Simulation summary

gas-phase dissociation ZnCpMe⁺ (rearranged) → ZnMe⁺ + Cp / ωB97M-V//ωB97X-D3(BJ) (remark: not checked against measurements) / energy of dissociation at 0 K 2.18 eV
wurtzite GaN co-doped with Mg on 8.33% of cation sites and O on 8.33% of anion sites, cell relaxed to zero stress, single Ga44Mg4N44O4 SQS, lowest-energy polarization inversion path found with no imposed uniformity, 48 f.u. / r2SCAN+rVV10 / V/N_cation at the transition state 23.36 Å^3 / c/a (TS) 1.643 / theoretical band gap (at the transition state) 2.14 eV
gas-phase reaction Al(CH3)3 + Si(NH2)(OSiH3)3 → Al(NHSi(OSiH3)3)(CH3)2 + CH4, second reactant: a molecular model of an amino group on oxide; surface modeled: silicon oxynitride / ωB97X-D3(BJ) (remark: the new group bends back onto the metal, which a surface may not allow) / Al-N distance (new bond, first product) 1.81 Å / Mayer's bond order for the new aluminum-nitrogen bond in the first-listed product 1.01 / Hirshfeld charge q(Al) in the first product 0.53 e
GaP (F-43m), (111) intrinsic stacking fault, at an electron carrier density ne of 2×10^20 cm^-3 / LDA on r2SCAN geometries (remark: not checked against measurements) / planar fault energy 39.3 mJ/m²
reaction 2 Ru(acac)3(g) + 21/2 [AlH(CH3)2]2(g) → Ru2Al3(s) + 4 AlH2(acac)(g) + 14 Al(CH3)3(g) + 2 Hacac(g) + 11/2 H2(g), Hacac: acetylacetone (enol), acac: acetylacetonate / ωB97M(2) with measured sublimation enthalpies and rev-vdW-DF2's formation energy of the solid (remark: the same calculation in ωB97M-V missed its lab check) / reaction enthalpy at 298 K -3.43 eV
amorphous InGaZnO4 (cooled at 3 K/ps), Ga atom (bonded to 4 O; 3.42 Å from the defect) at an O vacancy holding one H (charge +1; as H on metal; the missing O was bonded to 2 In, 1 Ga and 1 Zn; nearest metals In at 2.1 Å, Zn at 2.2 Å, Ga at 2.2 Å, In at 2.8 Å and Ga at 3.3 Å) / r2SCAN meta-GGA (remark: not checked against measurements; a learned potential made the glass; includes a lasting rearrangement of the glass; without the cell's charged background, about 0.2 eV higher per unit of positive charge; with the core hole its sign may differ) / ΔEB(Ga 1s, initial state) with respect to the pristine-film Ga average 0.13 eV / initial-state ΔBE(Ga 1s) vs. the same atom without the defect 0.03 eV
3C-SiC (F-43m), Ni on C's site, charge +2, Ni relaxed off the site, like an interstitial beside a vacancy, no free-carrier scattering / HSE06 (partly with r2SCAN force constants) + T-matrix and Boltzmann transport (remark: the same calculation in r2SCAN missed its lab check on dopants that give free carriers; the defect's scattering is probably a little low; may not be converged in the phonon mesh; from a small supercell, whose images affect the defect strongly) / lattice thermal conductivity (LTC) with 1 × 10^17 defects/cm^3 at T = 300 K 537 W/(m K) / lattice thermal conductivity at 300 K for a defect concentration of 1 × 10¹⁸ cm⁻³ 506 W/(m K) / lattice thermal conductivity at 300 K for a defect concentration of 1 × 10¹⁹ cm⁻³ 373 W/(m K) / phonon thermal conductivity at 300 K and a defect density of 1 × 10²⁰ cm⁻³ 178 W/(m K)
bare GaN(000-1)-2×2 surface with Ga adatoms, reaction HCl(g) → Cl* + H* (dissociative adsorption; Cl goes to the Ga adatom and H to the N rest atom) at an adatom and the nearest rest atom (bare Ga and bare N), periodic surface cell, 1.05 nm² / r2SCAN+rVV10 (remark: this method missed its lab check on barriers; no saddle was found) / E_act, measured from the start of the reaction coordinate 0.00 eV